BaPbHfZrO6 (Pmmm) (-2% uniaxial strain parallel to [010]) was studied in r²SCAN, where its maximum distance from Pb to its first-shell neighbors equals 2.970 angstrom and its average transverse strain equals 0.565 %.
Sn2PbSi5 (Cmm2) ((001) plane strained biaxially by +1%) was studied in r²SCAN, where its maximum distance from Pb to its first-shell neighbors equals 2.778 angstrom and its strain perpendicular to the (001) plane equals -0.835 %.
Within r²SCAN, orthorhombic CsPbBr3 (+2% uniaxial strain parallel to [100]) is found to have a maximum distance from Pb to its first-shell neighbors of 3.235 angstrom and an average transverse strain of -0.622 %.
Within PBE, ZrPbSi2O8 (Pmmm) is found to have a maximum distance from Pb to its first-shell neighbors of 2.137 angstrom.
Within PBEsol, Pb2SeSO6 (Pm) ((010) plane strained biaxially by +1%) is found to have a maximum distance from Pb to its first-shell neighbors of 2.999 angstrom and a strain perpendicular to the (010) plane of -0.642 %.
Within PBEsol, Sn3Pb3Si2 (Pmm2) (P = 0.5 GPa) is found to have a maximum distance from Pb to its first-shell neighbors of 2.953 angstrom and a ΔV/V_0 of -1.127 %.
SnPbSTe (Pmn2_1) ((010) plane strained biaxially by -3%) was studied in rev-vdW-DF2, where its maximum distance from Pb to its first-shell neighbors equals 2.912 angstrom and its strain perpendicular to the (010) plane equals 1.881 %.
PbZrO3 (Amm2) ((100) plane strained biaxially by -1.5%) was studied in PBEsol, where its maximum distance from Pb to its first-shell neighbors equals 2.645 angstrom and its strain perpendicular to the (100) plane equals 1.062 %.